Simulation summary

BaHgNiF6 (space group P-31c) / r2SCAN+U / mean spins with what they induce (Ni) 2 μB